First-principles data

chalcopyrite zinc silicon nitride, +1.2% biaxial strain parallel to (001)
functional: PET-OMAD-S (machine-learned potential)
volume: 10.3 Å³/atom

Hf2CO [P4/nmm]
functional: DFT-PBEsol
volume: 11.9 Å³/atom